Computed values

Compound & Symmetry & Functional & ρ [g/cm3] & Decomposition energy ΔEd (compound minus competing phases) [meV/atom] & Cohesive energy [eV atom⁻¹] \\
\hline
Sr8Ca8Y7BeRu8O48 & P1 & r2SCAN & 5.12 & 34 & 5.79 \\
AgMg4V3O12 & I-42d & r2SCAN & 4.00 & 8 & 5.50 \\